PBEsol ΔSCF on r2SCAN+rVV10 geometries predicts that an O atom (in C2H8GaHfO3; bonded to H, Hf and Ga) of the adsorbed product of the step Hf-O-H* + GaMe3 → Hf-O-GaMe2* + CH4 (earlier: HfCl4 binds at O-H and loses Cl as HCl, then H2O replaces the grafted group's Cl with OH, releasing HCl (three times)) on α-cristobalite SiO2(101) surface with 4.9 single silanol groups per nm² (coverage 0.61 per nm²) (remark: not checked against measurements; the product may have lower forms) has a ΔBE(O 1s) vs. gas-phase H2O (reference O bonded to 2 H) of -1.64 eV.
scalar-relativistic Hartree-Fock predicts that an isolated Ca⁰–Br⁰ atom pair (lowest electronic state found, head-on collision, by centre-of-mass energy) (remark: not checked against measurements) has a minimum approach distance at an energy of 1 eV of 1.977 Å, a minimum approach distance at an energy of 3 eV of 1.886 Å, a minimum approach distance at an energy of 10 eV of 1.689 Å, a minimum approach distance at an energy of 30 eV of 1.415 Å, a minimum approach distance at an energy of 100 eV of 1.074 Å and a minimum approach distance at an energy of 300 eV of 0.798 Å.
DFT-PBEsol gives the Σ13 (111) twist grain boundary in fcc Rh (remark: the same calculation in r2SCAN missed its lab check) a grain boundary formation energy of 0.728 J m⁻².
r2SCAN+rVV10 predicts that Ge(OEt)4 adsorbed on bare Cu(111) (coverage 0.67 per nm², intact) (remark: this method missed its lab check; at best metastable, as a reacted form is lower in r2SCAN+rVV10) has an E_ads (negative for stable adsorption) of -1.46 eV.
rev-vdW-DF2 predicts that the formation of Al(CH3CH(CH2)CH3)(Cp)* and CH3CH(CH2)CH3* from Al(CH3CH(CH2)CH3)2(Cp)* on CoAl(110) terminated by both Al and Co atoms (remark: this method puts whole depositions too far uphill; the program warned about an electronic state) has a reaction energy relative to isolated adsorbed species, without coadsorbate interactions of -0.56 eV.
r2SCAN+rVV10 on rescaled rev-vdW-DF2 geometries gives a single Mo dopant replacing a host atom 1.9 Å under the Pd(100) surface (remark: the same calculation in rev-vdW-DF2 missed its lab check on pure metals) an E_f(Mo_Pd) with respect to solid Mo and Pd of -1.40 eV and an E_segr from a like site at 3.9 Å depth to this site (negative if exothermic) of -0.11 eV.
PBE0-D3(BJ)//ωB97X-D3(BJ) gives the loss of F⁻ from RhHF2 on gas-phase electron attachment to leave neutral RhHF (remark: not checked against measurements) a thermochemical threshold at 0 K of 0.70 eV.
rev-vdW-DF2 gives the reaction RuO(hfac)* → Ru(hfac)* + O* on Ru(0001) (hfac: hexafluoroacetylacetonate) (remark: this method puts whole depositions too far uphill) a reaction energy relative to isolated adsorbed species, without coadsorbate interactions of -0.25 eV.
HSE06 (partly with r2SCAN force constants) + T-matrix and Boltzmann transport gives an aluminum interstitial defect (Al(i)) in 3C-SiC (charge +3, no free-carrier scattering, 1e20 defects/cm³) (remark: the same calculation in r2SCAN missed its lab check on dopants that give free carriers; the defect's scattering is probably a little low; may not be converged in the phonon mesh) a phonon thermal conductivity at 300 K including only the defect's force-constant perturbation and not its mass of 330 W m-1 K-1.
PBE0-D3(BJ)/SMD//B3LYP-D4 gives the NH3-assisted Al-O hydrolysis step in aqueous etching of Al2O3 (modeled by the Al(OH)2(H2O)-OAl(OH)2(H2O) cluster) (3 further explicit waters, etchant at 1 mol/L, hydrolysis) (remark: this method missed its lab check; includes the metal's uptake of water; the metal may hold too few waters; forms with a further bridge, which can be much lower, were left out) a Gibbs energy change ΔG for forming the prereaction complex from the separated reactants at 25 °C of -43.5 kJ/mol, a transition-state Gibbs energy with respect to the separated reactants (Al–O scission, 25 °C) of -1.0 kJ/mol and a relative Gibbs energy of the post-reaction complex (25 °C, separated reactants as zero) of -28.2 kJ/mol.
ωB97M-V//r2SCAN+rVV10 predicts that the ligand transfer F* + SiCl4 → Cl* + SiFCl3, which hands Cl to a top Al atom (originally bonded to 5 F) on α-AlF3(01-12), 5c site (1.92 nm² cell) (remark: r2SCAN+rVV10 missed its lab check on barriers; the ligand ends on another atom) has a maximum energy climb along the path through desorption, from any state to a later one of 0.46 eV.
LAK with a full core hole on r2SCAN geometries gives an O atom (neighbours Zn at 1.97 Å (which has 5 O), In at 2.10 Å (6 O), Ga at 2.14 Å (5 O), In at 2.23 Å (6 O)) in amorphous In-Ga-Zn oxide (In:Ga:Zn = 4:2:3) (defect-free, quenched sample 2, 1 eV broadening, energy scale calibrated to ZnO's measured peak) (remark: not checked against measurements; a learned potential made the glass) a σ_peak (O K-edge absorption, 1st of 2 peaks) of 0.98 Mb and an O K-edge XANES peak height (absolute cross section, 2nd of 2 peaks) of 0.74 Mb.
detailed balance with unit sticking on r2SCAN+rVV10//rev-vdW-DF2 predicts that Zr(N(CH3)2)4 adsorbed on Si-terminated ZrSi2(021) (axes c < a < b) (remark: the same calculation in rev-vdW-DF2 missed its lab check on binding energies) has a log10 k_des(200 °C) in s⁻¹ of -2.6, a log10 k_des(300 °C) in s⁻¹ of 1.9 and a log10 k_des(400 °C) in s⁻¹ of 5.0.
r2SCAN+rVV10 gives Ba-doped polar orthorhombic HfO2 (Pca2₁) with Ba on 3.12% of cation sites and charge-compensating vacancies on 1.56% of O sites ((111) film at -1% biaxial strain, one quasi-random Hf31BaO63 cell, uniform polarization reversal with oxygen crossing the cation planes, through Pbcm) (remark: this method missed its lab check; real films switch at far lower fields) an intrinsic coercive field from the maximum slope of the switching path, forward of 18.4 MV/cm and a theoretical intrinsic coercivity from the steepest slope of the polarization-reversal path, backward of 20.7 MV/cm.
rev-vdW-DF2 gives Si-terminated IrSi(011) slab (axes b < a < c) carrying adsorbed O2 (remark: some starts fell apart, so it may be short-lived) a shortest interfacial O–Si bond, adsorbate O to surface Si of 1.72 Å and an oxygen–oxygen bond length in the adsorbate of 1.55 Å.
RPBE predicts that Rh_5/θ-TaN(0001) with 1 ML NH occupying the next N sites (lowest form found, unreacted with the surface) (remark: the same calculation in r2SCAN+rVV10 missed its lab check; rests on an intact structure that is metastable against reacting with the surface; an idealized termination) has an energy to remove one atom from the cluster as an isolated adatom of 2.46 eV and a reaction energy for dissociation into adsorbed fragments of 3 and 2 atoms of 4.00 eV.